DFT results

| formula | symmetry | system | measured | theory | remark | result |
|---|---|---|---|---|---|---|
| CsGaS2-mC16 | C2/c | - | - | r²SCAN+rVV10 | - | calculated bandgap energy 3.8 eV |
| LaSmTa2O8 | P2_1 | - | - | DFT (r2SCAN) | - | average volume per atom 13 Å3/atom |
| (01-18) CuSiP surface | R3m | - | - | DFT (r2SCAN) | may be polar | surface energy γ 0.7 J/m^2 |
| BiGaO3 | R3c | - | - | DFT (r2SCAN) | - | compression modulus 117 GPa |
| (101) ramsdellite TiO2 surface | Pnma | - | TiO2 (rutile, P42/mnm): mean surface energy = 2.2 J/m² (calorimetry) | DFT (r2SCAN) | - | surface energy γ 0.7 J/m^2 |
| ErGa6 | P4/nbm | - | - | DFT (r2SCAN) | 4f moments left out | magnetic moment 0.0 μ_B/atom |
| Ti2Nb3Co4CuGe5 | I-4m2 | temperature: 300 | - | hybrid DFT (HSE06) | - | phonon thermal conductivity along c at 300 K from Boltzmann transport calculations with the HSE06 hybrid functional 12.52 W/m-K |
| ThNi2Si2 | I4/mmm | - | - | DFT (PBEsol) | - | pressure coefficient dν/dP of the highest optical mode at Γ 5.18 cm⁻¹ per GPa; Grüneisen parameter γ of the highest Γ-point mode 2.27; pressure derivative of the highest Raman-active phonon frequency 5.18 cm⁻¹ per GPa; lowest mode Grüneisen parameter among Γ-point phonons above 50 cm⁻¹ 1.46; bulk modulus under hydrostatic pressure 165 GPa; highest Γ-point phonon frequency without LO–TO splitting 375 cm-1 |
| Li3Ti4O8 | Cm | - | - | DFT (r2SCAN) | - | compression modulus 150 GPa |
| PtTe3 | R-3m | - | - | r²SCAN+rVV10 | - | intermediate-to-maximum principal plasma frequency ratio 0.94; integrated solar absorptance A_sol of an optically flat surface 18 %; luminous transmittance in daylight (10 nm film) 19 %; localized surface plasmon resonance quality factor −ε_1/ε_2 at 532 nm 1.36; reflectance (532 nm) 79 %; reflectivity difference ΔR between polarisations at λ = 532 nm 2 points |
| In5SbTe4 | I4/mmm | - | - | r²SCAN+rVV10 | - | degree of current spin polarization (negative when minority-spin dominated) 0.00 %; root-mean-square Fermi speed ⟨v_F²⟩^(1/2) 10.65 10⁵ m/s; minimum plasma frequency over all directions 4.12 eV; electron mean free path–resistivity product λρ_0 16.2 10⁻¹⁶ Ω m²; ρ × λ (best axis) 13.1 10⁻¹⁶ Ω m²; resistivity–mean free path product along the least favorable axis 31.7 10⁻¹⁶ Ω m² |
| Ba3SnO | P6_3/mmc | - | - | DFT (r2SCAN) | - | magnetic moment 0.0 μ_B/atom |
| (210) PbHfO3 surface | I4/m | - | - | DFT (r2SCAN) | - | surface energy γ 0.4 J/m^2 |
| ZnSiAs2 | P-4m2 | - | - | G₀W₀@r²SCAN (with r²SCAN's spin-orbit coupling added) | - | smallest direct bandgap in single-shot GW (G₀W₀) with spin–orbit effects 1.07 eV; calculated energy of the minimum direct gap above E_g in G₀W₀ with SO coupling 0.13 eV |
| WTc3 | P6_3/mmc | - | - | DFT (r2SCAN) | - | average volume per atom 15 Å3/atom |
| CaMg(O2)2 | R-3 | - | - | r²SCAN+rVV10 | - | formation energy per atom -2.0 eV/atom |